First-principles data

| formula | space group | theory | result |
|---|---|---|---|
| europium osmium silicide EuOsSi | P4/nmm | r²SCAN | states at Fermi level with spin-orbit coupling 0.87 per eV per atom |
| cesium rubidium protactinium sulfide CsRb₂PaS₄ | C2/m | r2SCAN+rVV10 | nearest neighbours (Pa–S) 2.56 Å; nearest neighbours (Rb–S) 3.23 Å; nearest neighbours (Cs–S) 3.38 Å |
| Ti3TaMn2 | P4/mmm | r²SCAN | mean Bader charge (Ti) 1.08 e; mean Bader charge (Ta) -0.75 e; mean Bader charge (Mn) -1.25 e |
| Ba3SrPtBi2 | Immm | r2SCAN+rVV10 | energy of formation -0.99 eV per atom |
| cesium rubidium rhodium fluoride Cs₂RbRh₃F₁₂ | R-3m | r²SCAN | energy of formation -2.28 eV per atom |
| AgClO₄·H₂O | Pbca | r2SCAN+rVV10 | hole mass (along a) 6.4 m_e; hole mass (along c) 7.4 m_e; hole mass (along b) 48 m_e |
| SrHfGeO₅ | C2/c | r²SCAN | electrons per atom (filled shells, Hf 5d) 1.7; band centre from the valence band top (filled shells, Hf 5d) -2.81 eV; electrons per atom (filled shells, Ge 4s) 0.5; band centre from the valence band top (filled shells, Ge 4s) -6.81 eV; electrons per atom (filled shells, Ge 4p) 1.0; band centre from the valence band top (filled shells, Ge 4p) -3.93 eV |
| Sc₃ZrZn₈ intermetallic | P3m1 | r²SCAN | mean Bader basin volume (Sc) 12.4 Å³; mean Bader basin volume (Zr) 17.7 Å³; mean Bader basin volume (Zn) 18.0 Å³ |
| Sc₂Ni₂Zn₃ intermetallic | C2/m | r²SCAN | field gradient Vzz (Sc) 2.04 ×10²¹ V/m²; field gradient's asymmetry (Sc) 0.09; quadrupole coupling size (Sc) 10.9 MHz; highest NQR line (Sc) 2.33 MHz; field gradient Vzz (Ni) 4.07 ×10²¹ V/m²; field gradient's asymmetry (Ni) 0.14 |
| BiRhO3 | Cmcm | r²SCAN | elastic constant (C44) 84.8 GPa; elastic constant (C55) 68.0 GPa; elastic constant (C66) 30.1 GPa |
| La₆CoRuSn₂ intermetallic | I4/mmm | r²SCAN | plasma frequency 3.82 eV; rms Fermi velocity 5.35 ×10⁵ m/s; resistivity times mean free path 19.0 ×10⁻¹⁶ Ω m²; lowest plasma frequency 3.72 eV; highest plasma frequency 3.87 eV; resistivity times mean free path along best axis 18.8 ×10⁻¹⁶ Ω m² |
| strontium indium protactinium oxide SrInPaO₅ | C2/c | r2SCAN shifted to the HSE06 gap | refractive index at 589 nm (at 5° from c) 1.91; refractive index at 589 nm (nearly perpendicular to the bc plane) 1.92; refractive index at 589 nm (along b) 1.93 |